Within HSE06, Al2GeSe [I-42d] (+1% biaxial strain in the (001) plane) is found to have a calculated lowest direct band-gap energy E_dir of 1.966 eV.

LiSnN [P6_3mc] (on the lattice of LiGeN) was studied in r2SCAN, where its calculated lowest direct band-gap energy E_dir equals 1.411 eV.